When C₁₁H₂₀PPd (P1̄, triclinic) is calculated with r2SCAN+rVV10, the hole effective mass at 8° from the b axis is 5.7 m_e and the hole effective mass at 18° from [101] is 35 m_e.
When Rb₂KOBr (P4/mmm, tetragonal) is calculated with r2SCAN+rVV10, the m_h (∥ ab) is 0.98 m_e and the c-axis hole mass m_h,c is 8.1 m_e.
When TlGdSeS (R3m, rhombohedral) is calculated with r2SCAN+rVV10, the m_h (∥ ab) is 0.57 m_e and the c-axis hole mass m_h,c is 0.21 m_e.
When hexagonal Eu(OH)₃ is calculated with r²SCAN, the m_h (∥ ab) is 6.3 m_e and the c-axis hole mass m_h,c is 2.5 m_e.
When Cs₃YU₂Se₆ (C2/m, monoclinic) is calculated with r2SCAN+rVV10, the m_h* (∥ b) is 12 m_e and the m* of holes at 4° from the a-axis is 27 m_e.
When C₇H₈ClN₃O₄S₂ (P2₁, monoclinic) is calculated with r2SCAN+rVV10, the effective hole mass m_h parallel to [101] is 5.6 m_e.
We ran r²SCAN on Rb₃AgSi₄ (Pmmn, orthorhombic) and found that its c-axis hole mass m_h,c is 0.21 m_e and its m_h* (∥ a) is 2.5 m_e.
We ran r2SCAN+rVV10 on C₁₃H₁₆N₂O₄ (P1̄, triclinic) and found that its hole effective mass at 17° from [11̄0] is 0.52 m_e and its hole effective mass at 3° from [110] is 2.0 m_e.
When Sr₃Cr₂TiO₉ (C2, monoclinic) is calculated with r2SCAN+U, the m_h* (∥ b) is 1.8 m_e, the hole effective mass at 11° from [101̄] is 8.0 m_e and the hole effective mass at 8° from [101] is 41 m_e.
We ran r2SCAN+rVV10 on Cs₂TcIBr₅ (I4mm, tetragonal) and found that its m_h (∥ ab) is 1.6 m_e and its c-axis hole mass m_h,c is 1.0 m_e.
We ran r2SCAN+rVV10 on Na2HgAuBr6 (P1) and found that its hole effective mass at 2° from [011] is 5.4 m_e and its hole effective mass at 18° from [111̄] is 20 m_e.
When Sr3O2I2 (C2/m) is calculated with r2SCAN+rVV10, the m_h* (∥ b) is 3.2 m_e and the m* of holes at 5° from the a-axis is 9.7 m_e.
We ran r2SCAN+rVV10 on RbSmGeS₄ (P2₁/m, monoclinic) and found that its m_h* (∥ b) is 0.35 m_e, its m* of holes at 5° from the a-axis is 4.7 m_e and its m_h* (5° from c*) is 10 m_e.
We ran r2SCAN+rVV10 on Sn4TeSe3 (Pm) and found that its m_h* (∥ b) is 0.21 m_e, its m* of holes at 3° from the normal to (100) is 0.78 m_e and its hole eff. mass (3° from c) is 6.6 m_e.
We ran r2SCAN+rVV10 on RbCrP2Se5S2 (C2) and found that its hole effective mass at 13° from [101] is 5.9 m_e, its m_h* (∥ b) is 6.9 m_e and its hole effective mass at 3° from [101̄] is 11 m_e.
When CaYAlO₄ (I4mm, tetragonal) is calculated with r²SCAN, the m_h (∥ ab) is 0.81 m_e.
We ran r2SCAN+rVV10 on C₁₂H₁₄Cl₄N₂Pt (P1̄, triclinic) and found that its m* of holes at 16° from the a-axis is 16 m_e.
When Li₄TlBr₅ (P3m1, trigonal) is calculated with r2SCAN+rVV10, the m_h (∥ ab) is 4.8 m_e.
We ran r2SCAN+rVV10 on Ba₁₁Ta₆S₂₆ (P1, triclinic) and found that its m* of holes at 26° from the a-axis is 0.76 m_e and its hole effective mass at 4° from [11̄0] is 1.1 m_e.
When Cu₂TiSe₃ (P2₁/m, monoclinic) is calculated with r2SCAN+rVV10, the m_h* (∥ b) is 0.35 m_e, the m* of holes at 19° from the a-axis is 21 m_e and the m_h* (19° from c*) is 30 m_e.
When SrBe₂As₂ (P3̄m1, trigonal) is calculated with r²SCAN, the m_h (∥ ab) is 0.27 m_e and the c-axis hole mass m_h,c is 0.62 m_e.
We ran r²SCAN on SrO₂ (I4/mmm, tetragonal) and found that its m_h (∥ ab) is 5.1 m_e and its c-axis hole mass m_h,c is 1.4 m_e.
When CsLaGeS4 (P21/m) is calculated with r2SCAN+rVV10, the m_h* (∥ b) is 0.31 m_e, the m_h* (∥ a) is 3.7 m_e and the hole effective mass m_h* normal to the (001) plane is 47 m_e.
When NaCa₂C₃H (P4/mbm, tetragonal) is calculated with r²SCAN, the m_h (∥ ab) is 0.49 m_e and the c-axis hole mass m_h,c is 1.7 m_e.
When Zr₂I₅Cl (Amm2, orthorhombic) is calculated with r2SCAN+rVV10, the m_h* (∥ a) is 0.14 m_e, the m_h* (∥ b) is 6.6 m_e and the c-axis hole mass m_h,c is 15 m_e.
When CsNi2S3 (P-3m1) is calculated with r²SCAN, the m_h (∥ ab) is 12 m_e.
When CaGa₂Br₄ (C2/m, monoclinic) is calculated with r2SCAN+rVV10, the m* of holes at 15° from the normal to (100) is 0.64 m_e, the m_h* (∥ b) is 1.3 m_e and the hole eff. mass (15° from c) is 1.6 m_e.
We ran r²SCAN on RbAu(SeO₄)₂ (P1̄, triclinic) and found that its m* of holes at 21° from the a-axis is 1.9 m_e, its hole effective mass at 9° from [101̄] is 4.0 m_e and its m_h* (16° from b*) is 9.7 m_e.
We ran r2SCAN+rVV10 on CsCuO (Cmcm) and found that its c-axis hole mass m_h,c is 0.29 m_e, its m_h* (∥ b) is 7.1 m_e and its m_h* (∥ a) is 9.6 m_e.
When Bi₅O₇F (P1̄, triclinic) is calculated with r2SCAN+rVV10, the m* of holes at 3° from the a-axis is 1.0 m_e, the hole effective mass at 6° from the b axis is 4.0 m_e and the hole effective mass m_h* normal to the (001) plane is 12 m_e.
When alpha-MoCl₃ is calculated with r2SCAN+U+rVV10, the hole eff. mass (2° from c) is 2.3 m_e, the m_h* (∥ b) is 3.8 m_e and the m* of holes at 2° from the normal to (100) is 3.9 m_e.
We ran r²SCAN on Ba₂In₂O₅ (Pmm2, orthorhombic) and found that its m_h* (∥ b) is 0.50 m_e and its m_h* (∥ a) is 0.73 m_e.